DFT results

A substitutional I impurity at the Se site in Ti5Se4 in I4/m, tetragonal (on 1 of 12 sublattice sites) was studied in LDA, where its electronic density of states near the Fermi level (within about 0.4 eV) equals 0.765 states/eV per atom. Within r2SCAN+SOC, a neutral La interstitial in La8P3NTe4 in R-3m (32-atom cell) is found to have an electronic density of states near the Fermi level (within about 0.4 eV) of 0.397 states/eV per atom.